First-principles data

Calculations on Sr2CdBi2 (Cmc21, orthorhombic) with r²SCAN+rVV10 yield a modulus of elasticity in shear of 18 GPa and a Young modulus of 46 GPa.
With r²SCAN+rVV10, we obtain for ordered Mg0.75Cd0.25Po (P-3m1, trigonal) a modulus of elasticity in shear of 15 GPa and a Young modulus of 42 GPa.